DFT (PBEsol) predicts that SrMg2Ag4 [#139] (remark: without LO-TO splitting) has a highest Γ-point phonon frequency of 354 1/cm.
DFT (PBEsol) predicts that HgTe [#5] has a reciprocal of the direction-averaged inverse hole effective mass of 0.612 m₀. When HgTe (F-43m) is measured, the hole mass is 0.5 m_e (density-of-states).
DFT (LDA) predicts that a (11-20) slab of TiMo3Ga2C2 [#156] (4.5 Å thick film) (remark: doubtful: it includes the strain energy of another functional's geometry) has a surface energy per unit area of 2.82 J/m2.
DFT (r2SCAN) predicts that the V_{Se}⁰ defect in Y3SeS2 [#164] (periodic cell with 24 atoms) has a density of electronic states g(E) within roughly 0.4 eV on either side of the Fermi level of 0.483 states/eV per atom.